DFT results

1. TiMnSn4 in P6222: r2SCAN hyperbolic bandwidth 0.00 eV, C* value in CIELAB colour space 3, L* colour parameter 79.5, a* value 2, colour coordinate b* 1, minimum ħω_p over polarizations 2.47 eV
2. Cu2BeSnTe4 in I-4: r²SCAN+rVV10 static dielectric constant 15
3. Y₄IrTe in Pnma, No. 62: r2SCAN net transport spin polarization along the majority-spin direction 39 %, ωp,min over all directions 0.87 eV, largest principal value of the plasma frequency tensor 2.40 eV, resistivity–MFP product 42.5 10⁻¹⁶ Ω m², resistivity × electron MFP, best axis 20.9 10⁻¹⁶ Ω m², product of bulk resistivity and mean free path along the least favourable axis 110.9 10⁻¹⁶ Ω m²
4. In₃SnO₆ in R3̄, No. 148: r2SCAN G 52 GPa, E 139 GPa
5. Y₄Al₄O₁₁ in P1, No. 1: perturbation theory (r²SCAN) ε_inf specified in the AMSET settings 4.6
6. Cd4Se3S in Pmn21: r2SCAN mass per unit volume 5.34 g/cc, ΔE vs. competing phases 2 meV/atom, cohesive energy per atom 2.63 eV atom⁻¹
7. α-LiFeO2-type LiInO₂: r2SCAN bulk modulus K 108 GPa
8. ScInN₂ in Pmc2₁, No. 26, (100)-oriented surface: r2SCAN surface energy 1.6 J/m²